Simulation summary

r²SCAN+rVV10 run on M-phase (P21/c) Hf0.5Zr0.5O2 (-111) film with 5 layers of metal ions and vacuum on both sides, alternating Hf and Zr planes, 2 H2O adsorbed per 44 Å² cell on each surface (remark: not checked against measurements; sensitive to the arrangement of H) finished: avg. bond length (cation layer no. 1 from the higher-vacuum-level surface) = 2.138 Å, avg. bond length (cation layer no. 2 from the higher-vacuum-level surface) = 2.133 Å, avg. bond length (cation layer no. 3 from the higher-vacuum-level surface) = 2.132 Å, avg. bond length (cation layer no. 4 from the higher-vacuum-level surface) = 2.133 Å, avg. bond length (cation layer no. 5 from the higher-vacuum-level surface) = 2.136 Å
r²SCAN+rVV10 run on free-standing HfO2 slab (parent phase: tetragonal P42/nmc, orientation: (101), cation layers: 5), hkl for a 3.6 × 3.6 × 5.2 Å cell, surface substitution of 1 × (2 N for 3 O) per 45 Å² cell per side (remark: not checked against measurements; it may have no barrier to the lower form; only metastable) finished: average bond distance in metal layer 1 counting inward from the surface (mean of top and bottom) = 2.111 Å, average bond distance in metal layer 2 counting inward from the surface (mean of top and bottom) = 2.169 Å, average bond distance in metal layer 3 counting inward from the surface (mean of top and bottom) = 2.146 Å